DFT results

- bare Cu(111), reaction [C5H7O2]* + HfCp(OMe)3 → OMe* + [C5H7O2]Hf(C5H5)(OMe)2* (HfCp(OMe)3 = (cyclopentadienyl)trimethoxohafnium) at a full inhibitor layer of acetylacetone (enol) (bound by Hacac → C5H7O2* + ½ H2; 2.7 per nm²), 1.48 nm² cell: r²SCAN+rVV10 (remark: an unconfirmed saddle) partial charge of the reacting Cu atom at the transition state from Bader analysis 0.26 e, partial charge of the reacting Hf atom at the transition state from Bader analysis 2.58 e